Sc4Ge2O (I4/mmm) | r2SCAN meta-GGA | formation enthalpy -1.53 eV atom⁻¹
MgIr4 (I4/m) | DFT (PBEsol) | formation enthalpy -0.10 eV atom⁻¹
MgScPt (P-62m) | HSE06 hybrid DFT (remark: doubtful: it includes the strain energy of another functional's geometry) | formation enthalpy -0.98 eV atom⁻¹
Li6La2Ag7Au (Pm) | PET-MAD-S 1.6 (machine-learned potential) | formation enthalpy -0.26 eV atom⁻¹
Mg2IrSi2 (P4/mbm) | r2SCAN meta-GGA | formation enthalpy -0.50 eV atom⁻¹
Au4ZnGe (Fddd) | vdW-DF2 (remark: doubtful: it includes the strain energy of another functional's geometry) | formation enthalpy 0.21 eV atom⁻¹
Ag2Au6Sn (Immm) | r2SCAN meta-GGA | formation enthalpy -0.04 eV atom⁻¹
Cs2Zn7CdP2As4 (Fmm2) | SevenNet-l3i5 (machine-learned potential) | formation enthalpy -0.30 eV atom⁻¹
In3PAs2 (Imm2) | DFT-LDA (remark: doubtful: it includes the strain energy of another functional's geometry) | formation enthalpy -0.21 eV atom⁻¹
VSn2TaTe8 (P2/m) | rev-vdW-DF2 | formation enthalpy -0.20 eV atom⁻¹
Sr3Ir2Ga4 (C2/m) | vdW-DF (remark: doubtful: it includes the strain energy of another functional's geometry) | formation enthalpy -0.54 eV atom⁻¹
Ta4V4FeCo3 (P422) | HSE06 hybrid DFT | formation enthalpy 0.17 eV atom⁻¹
Sr3Zn2Sn2 (Immm) | PET-OMat-S (machine-learned potential) | formation enthalpy -0.50 eV atom⁻¹
rosiaite-type lead metaantimonate | HSE06 hybrid DFT | formation enthalpy -1.45 eV atom⁻¹
ordered RbCl0.2I0.8 (Immm) | PET-OMat-S (machine-learned potential) | formation enthalpy -1.70 eV atom⁻¹
YSbS3 (P21/m) | r2SCAN+SOC (remark: doubtful: it includes the strain energy of another functional's geometry) | formation enthalpy -1.34 eV atom⁻¹
Cu3SnO4 (I4mm) | rev-vdW-DF2 | formation enthalpy -0.73 eV atom⁻¹
SrScPt2Ga2 (P-3m1) | DFT (PBEsol) | formation enthalpy -0.96 eV atom⁻¹
Ta2Ir5RuSi4 (I4/mmm) | OFR2 | formation enthalpy -0.57 eV atom⁻¹
ordered CdS0.2Te0.8 (C2/m) | DFT (PBEsol) | formation enthalpy -0.30 eV atom⁻¹
Nb10Se3O (Amm2) | rVV10 | formation enthalpy -0.52 eV atom⁻¹
Nb2GaN (P63/mmc) | DFT (PBEsol) | formation enthalpy -0.82 eV atom⁻¹
Nb3WPt2Al6 (R3m) | MACE-MPA-0 (machine-learned potential) | formation enthalpy -0.55 eV atom⁻¹
CoPtNi2 (I4/mmm) | DFT (PBEsol) | formation enthalpy -0.05 eV atom⁻¹
FeIrCo4 (Pmmm) | r2SCAN meta-GGA (remark: not the ground state; doubtful: it includes the strain energy of another functional's geometry) | formation enthalpy 0.04 eV atom⁻¹
CsKSnF6 (P3m1) | DFT (PBEsol) | formation enthalpy -2.75 eV atom⁻¹
Na5AuBrCl3 (Cm) | SOGGA | formation enthalpy -1.35 eV atom⁻¹
Mg2HfTiP3N (C2/m) | DFT (PBEsol) | formation enthalpy -0.78 eV atom⁻¹
W3GeSi5 (I4mm) | PET-MAD-S 1.6 (machine-learned potential) | formation enthalpy -0.23 eV atom⁻¹
RuIrCo3 (Imm2) | HSE06 hybrid DFT (remark: doubtful: it includes the strain energy of another functional's geometry) | formation enthalpy 0.11 eV atom⁻¹
TiRuIrAl (F-43m) | HSE06 hybrid DFT (remark: doubtful: it includes the strain energy of another functional's geometry) | formation enthalpy -1.28 eV atom⁻¹
HoB12 (holmium dodecaboride) (Fm-3m) | SevenNet-l3i5 (machine-learned potential) | formation enthalpy -0.26 eV atom⁻¹